Computed values

## GeSi₁₃ [R3]
r2SCAN+rVV10 results
calculated largest gap near EF: 0.731 eV
calculated energy gap between occupied and unoccupied states: 0.731 eV